Simulation summary

With DFT-r2SCAN, we obtain for interstitial B at the Σ3 (112)[1-10] symmetric tilt grain boundary in fluorite CoSi2 (GB solute coverage = 0.96 atoms nm⁻²) (remark: not checked against measurements) a segregation energy relative to the equivalent site in bulk CoSi2 (negative if bound), most stable site of -1.50 eV.